{"compound": "CsLuCdS3", "space_group": "No. 63", "method": "HSE06@PBE", "calculated energy gap [eV]": 3.69}